Calculated properties

crystal	symmetry	functional	remark	energy of mixing ΔE_mix (reference states: VAu4 and VAg4, both in space group I4/mmm) [meV per atom]
orthorhombic V2Ag3Au5	Amm2, no. 38	AM05	doubtful: it includes the strain energy of another functional's geometry	19.77